Simulation summary

PBEsol on HSE06 geometries run on m-HfO2, Y_Hf-W_Hf, charge -1, spin 1, about C1 symmetry, nucleus: O with 2 Hf at 2.04 to 2.10 Å and 1 W at 2.07 Å, 2.07 Å from the atom with the most spin finished: isotropic ¹⁷O hyperfine coupling a = 3.09 MHz, axial ¹⁷O hyperfine coupling b (A∥ = a + 2b) = -2.64 MHz, quadrupole coupling eQVzz/h of ¹⁷O = -2.75 MHz, net spin on the atom (in its Voronoi cell) = 0.089 electrons
HSE06 run on monoclinic ZrO2 in P21/c, Sc on Zr's site, charge +1, spin 1, about C1 symmetry, nucleus: O with 2 Zr at 2.04 to 2.08 Å and 1 Sc at 2.17 Å, 2.57 Å from the atom with the most spin (remark: a lower, rearranged state exists) finished: isotropic ¹⁷O hyperfine coupling a = -7.03 MHz, axial ¹⁷O hyperfine coupling b (A∥ = a + 2b) = -6.77 MHz, quadrupole coupling eQVzz/h of ¹⁷O = -1.42 MHz, field-gradient asymmetry η = 0.67, net spin on the atom (in its Voronoi cell) = 0.080 electrons, net s spin on the atom (in its PAW sphere) = 0.002 electrons
PBEsol on HSE06 geometries run on corundum (Al2O3), La_Al-Ge_Al, charge +2, spin 1/2, about C1 symmetry, nucleus: O with 4 Al at 1.86 to 1.98 Å, 2.57 Å from the atom with the most spin finished: isotropic ¹⁷O hyperfine coupling a = -2.44 MHz, axial ¹⁷O hyperfine coupling b (A∥ = a + 2b) = -7.15 MHz, quadrupole coupling eQVzz/h of ¹⁷O = 1.84 MHz, net spin on the atom (in its Voronoi cell) = 0.043 electrons